DFT results

reaction Mo(CH2CHCH2)4(g) + (CH3)3CNH2(g) → Mo(s) + 14/3 CH3CHCH2(g) + CH3CN(g); rev-vdW-DF2 (remark: this method missed its lab check, putting depositions too far uphill); ΔE_elec of reaction: 0.59 eV; ΔG_rxn (200 °C, each gas at 1 bar): -3.23 eV; ΔG_rxn (300 °C, each gas at 1 bar): -3.96 eV; ΔG_rxn (400 °C, each gas at 1 bar): -4.68 eV
reaction RuCl2(CO)3(g) + H2(g) → Ru(s) + 3 CO(g) + 2 HCl(g); rev-vdW-DF2 (remark: this method missed its lab check, putting depositions too far uphill); ΔE_elec of reaction: 2.23 eV; ΔG_rxn (200 °C, each gas at 1 bar): 0.07 eV; ΔG_rxn (300 °C, each gas at 1 bar): -0.35 eV; ΔG_rxn (400 °C, each gas at 1 bar): -0.75 eV
the reaction RhCp(CO)2(g) → Rh(s) + 5/2 C2H2(g) + 2 CO(g); RPBE//rev-vdW-DF2 (remark: this method missed its lab check, putting depositions too far uphill); ΔE_elec of reaction: 6.19 eV; ΔG_rxn (200 °C, each gas at 1 bar): 3.27 eV; ΔG_rxn (300 °C, each gas at 1 bar): 2.73 eV; ΔG_rxn (400 °C, each gas at 1 bar): 2.19 eV